Computed values

1. S3Se5 (P1): M05-2X calculated minimum vertical band gap 4.982 eV